Simulation summary

r2SCAN ΔSCF on r2SCAN+rVV10 geometries predicts that a Si atom (bonded to 3 H and N) of intact adsorbed SiH3(NMe2) on HfO2 (amorphous, 6.7 surface OH per nm²) (adsorption density 0.84 nm⁻²) (remark: its lab check passed, but had no case like this; one small patch, and a learned potential made the glass) has a core-level Si 2p3/2 binding energy (from the vacuum level of the adsorbate-free surface, calibrated to one measured line) of 105.93 eV.
r2SCAN ΔSCF on r2SCAN+rVV10 geometries gives a surface Si atom (bonded to H and 3 Si; 0.9 Å below the adsorbate-free surface's top heavy atom) beside reacted SOCl2 (split into ClOS (on Si) and Cl (on Si)) on H–Si(111) (one Si–H bond per top-layer atom) (adsorption density 0.87 nm⁻²) (remark: its lab check passed, but had no case like this; other products may be lower) a core-level Si 2p3/2 binding energy (from the vacuum level of the adsorbate-free surface, calibrated to one measured line) of 104.08 eV, a core-level Si 2p3/2 binding-energy shift (relative to the substrate's own line) of 0.09 eV, an initial-state part of the Si 2p3/2 shift (relative to the substrate's own line) of -0.10 eV and a final-state (screening) part of the Si 2p3/2 shift (relative to the substrate's own line) of 0.19 eV.
r2SCAN ΔSCF on r2SCAN+rVV10 geometries predicts that a surface Si atom (bonded to 3 N, and to N of the adsorbate; 0.4 Å above the adsorbate-free surface's top heavy atom; Si-N 1.69 to 1.82 Å, Si-adsorbate N 1.72 Å) beside reacted Hf(NMe2)4 (split into C6H17HfN3 (on N and Si), H (on N) and C2H6N (on Si)) on bare β-Si3N4(10-10) (coverage 0.76 per nm²) (remark: its lab check passed, but had no case like this; other products may be lower) has a core-level Si 2p3/2 binding energy (from the vacuum level of the adsorbate-free surface, calibrated to one measured line) of 107.93 eV, a core-level Si 2p3/2 binding-energy shift (relative to the substrate's own line) of 0.54 eV, an initial-state part of the Si 2p3/2 shift (relative to the substrate's own line) of 0.51 eV and a final-state (screening) part of the Si 2p3/2 shift (relative to the substrate's own line) of 0.03 eV.
r2SCAN ΔSCF on r2SCAN+rVV10 geometries predicts that a Si atom (bonded to 3 C and N) of intact adsorbed SiMe3(NMe2) on uncovered (100) face of Si0.5Ge0.5, reconstructed into asymmetric dimers with primitive (2×2) periodicity (adsorption density 0.82 nm⁻²) (remark: its lab check passed, but had no case like this; one random arrangement of the alloy) has a core-level Si 2p3/2 binding energy (from the vacuum level of the adsorbate-free surface, calibrated to one measured line) of 106.60 eV, a core-level Si 2p3/2 binding-energy shift (relative to the substrate's own line) of 2.39 eV, an initial-state part of the Si 2p3/2 shift (relative to the substrate's own line) of 0.75 eV and a final-state (screening) part of the Si 2p3/2 shift (relative to the substrate's own line) of 1.64 eV.